Simulation summary

r2SCAN predicts that RhIr2Cu (P4mm) has a computed VBM–CBM gap of 0.0 eV.